Calculated properties

DFT-LDA predicts that a neutral Bi-on-Sb antisite (site 4 of 5) in BiSb5Te9 (space group P1) (30-atom cell, from the pure elements) (remark: doubtful: it includes the strain energy of another functional's geometry) has a formation energy of -0.28 eV.
DFT (PBEsol) predicts that neutral interstitial Al (Al_i) in CuAu-I AlInAs2 (+2.4% biaxial strain in the (001) plane of the ordered structure, 32-atom supercell, referenced to the pure elements) has a formation energy of 2.68 eV.
PET-OMAD-S (machine-learned potential) gives a neutral W vacancy (VW) in orthorhombic W2MoSi6 (space group Fmmm) (27-site supercell, all Δμ = 0 relative to the elemental phases) a formation energy of 3.48 eV.
revPBE gives a neutral In vacancy (VIn) (next to 3 As and 1 Sb) in trigonal In3AsSb2 (space group P3m1) (24-site supercell, all Δμ = 0 relative to the elemental phases) (remark: doubtful: it includes the strain energy of another functional's geometry) a formation energy of 2.10 eV.
MACE-MPA-0+D3(BJ) (machine-learned potential) gives neutral H in an interstitial position (H_i) in tetragonal thorium oxyselenide (ThOSe) (space group P4/nmm) (24-site supercell, all Δμ = 0 relative to the elemental phases) a formation energy of 0.91 eV.
r2SCAN+rVV10 predicts that a neutral O vacancy (VO) (5-fold site) in tetragonal LuBa2Cu3O6 (space group P4/mmm) (48-site supercell, all Δμ = 0 relative to the elemental phases) (remark: doubtful: it includes the strain energy of another functional's geometry) has a formation energy of 4.61 eV.
PBE+D3(BJ) predicts that a neutral Al vacancy (VAl) in hexagonal InAlO3 (space group P63/mmc) (30-site supercell, all Δμ = 0 relative to the elemental phases) (remark: doubtful: it includes the strain energy of another functional's geometry) has a formation energy of 11.66 eV.
PBE+D3(BJ) predicts that a neutral S vacancy in demicheleite-(Cl) (BiSCl) (space group Pnma) (24-atom cell, from the pure elements) has a formation energy of 1.72 eV.
PBE+D4 gives a neutral Rb vacancy (VRb) in trigonal Rb3As5O9 (space group P31m) (34-site supercell, all Δμ = 0 relative to the elemental phases) (remark: doubtful: it includes the strain energy of another functional's geometry) a formation energy of 4.27 eV.
r2SCAN+rVV10 predicts that a neutral K vacancy (VK) (site 1 of 2) in rhombohedral K2O6BrCl (space group R3m) (70-site supercell, all Δμ = 0 relative to the elemental phases) (remark: doubtful: it includes the strain energy of another functional's geometry) has a formation energy of 5.81 eV.
DFT-LDA predicts that neutral antisite Te on the Ge sublattice (TeGe) (site 3 of 4) in monoclinic SnGe4SeTe4 (space group Cm) (30-site supercell, all Δμ = 0 relative to the elemental phases) (remark: doubtful: it includes the strain energy of another functional's geometry) has a formation energy of 0.99 eV.
PET-OMat-S (machine-learned potential) gives neutral Li in an interstitial position (Li_i) in rhombohedral GeBi2Te4 (space group R3m) (28-site supercell, all Δμ = 0 relative to the elemental phases) (remark: doubtful: it includes the strain energy of another functional's geometry) a formation energy of -1.06 eV.
DFT (PBE) predicts that a neutral Ru vacancy (VRu) in CsCl-type ZrRu (32-atom supercell, Zr-rich conditions) has a formation energy of 0.64 eV.
TPSS predicts that neutral interstitial Si (Si_i) in monoclinic GeSi4 (space group Cm) (30-atom supercell, Si-rich conditions) (remark: doubtful: it includes the strain energy of another functional's geometry) has a formation energy of 3.79 eV.
DFT (PBEsol) predicts that neutral antisite Mo on the Al sublattice (MoAl) in cubic Mo6GaAl (space group Pm-3) (32-site supercell, all Δμ = 0 relative to the elemental phases) has a formation energy of 1.89 eV.
SevenNet-0 (machine-learned potential) predicts that a neutral Si vacancy in SiC (space group I-4m2) (under +1% of biaxial strain in the (001) plane, 32-atom cell, Si-rich) has a formation energy of 7.76 eV.